Calculated properties

| Crystal | Space group | Functional | Remark | Mixing energy relative to Ca₄BiSe₂I and Ca₄BiS₂I in the I4/mmm structure [meV atom⁻¹] |
|---|---|---|---|---|
| Ca4BiSeSI | I-4m2 | HSE06 | doubtful: the cell and its end members may not have kept one structure | -2.200 |